First-principles data

Formula & Symmetry & Functional & Relative energy E_rel (reference: Fmm2 ordering) [meV per atom] \\
\hline
CdCu2GeS2Te2 & #5 & PET-OMat-S (machine-learned potential) & 14.02 \\